Within HSE06 on r²SCAN geometries, an In atom (bonded to 6 O at 2.08 to 2.35 Å) in low-density non-crystalline InGaZnO₄ (mass density 5.53 g/cm³) (defect-free, quenched sample 3) (remark: such values missed their lab check, which had only other elements; a learned potential made the glass; the sign means little, as η is near 1) is found to have a C_Q(¹¹⁵In) of -136 MHz.